At the AM05 level, NbWHf2Ge8 in Pmmm, No. 47 shows a formation energy from the elements of -0.28 eV/atom.
According to DFT-PBEsol, Ti2CSi in Pmm2 (+2.4% biaxial strain in the (001) plane) has a volume of 13.7 Å^3/atom.
According to BLYP, PbRu2SnO6 in P4/mmm has a theoretical bandgap of 0.00 eV.
At the DFT-PBEsol level, PdAuAg2 in Pmm2, No. 25 ((001) biaxial strain, ε = -1%) (remark: doubtful: the k-mesh, or the interpolation on it, may be too coarse) shows a near-Fermi-level density of states (DOS, window half-width ≈ 0.2 eV) of 0.307 states/eV per atom and an average vF of 9.195 10⁵ m/s.
According to MACE-MPA-0 (machine-learned potential), Fe4RhCo3 in P4/mmm, No. 123 ((001) biaxial strain, ε = -2.4%) has a strain energy of 10.19 meV atom⁻¹ and a ⟨σ∥⟩ (tension positive) of -5.082 GPa.
At the vdW-DF2 level, Ag5NiSn2 in Pmm2, No. 25 (external pressure of 12 GPa) shows a volume of 18.3 Å^3/atom.
At the DFT-PBEsol level, In2AlP2As in Imm2 (on the lattice of In2GaP2As) shows a mean nearest-neighbour distance of 2.439 Å and an average nearest-neighbor distance at the 4-coordinate Al site of 2.415 Å.
At the PBE0 level, K2CuSb in Cmcm, No. 63 (+2% biaxial strain in (001), no Poisson relaxation) shows a theoretical bandgap of 2.35 eV.
At the SevenNet-l3i5 (machine-learned potential) level, ordered CdS0.4Se0.2Te0.4 in I-4m2, No. 119 (+2.4% axial strain in the [001] direction) shows a strain energy of 1.250 meV atom⁻¹ and an applied uniaxial stress (σ > 0 for tension) of 0.563 GPa.
Experimentally, MnB (Pnma) has a formation enthalpy of -75.3 kJ/mol (298 K). At the DFT-r2SCAN level, FeB-type manganese monoboride in Pnma, No. 62 (ferromagnetic order) (remark: doubtful: it includes the strain energy of another functional's geometry) shows a formation energy from the elements of -0.47 eV/atom.
According to DFT-PBE, V3Zn in Pmm2, No. 25 (remark: doubtful: it includes the strain energy of another functional's geometry) has a formation energy from the elements of 0.13 eV/atom.
At the DFT-PBEsol level, CrTi5ZrN7 in I4mm (+2.4% shear strain between [001] and [100]) shows a net magnetic moment μ of 0.15 μB per atom.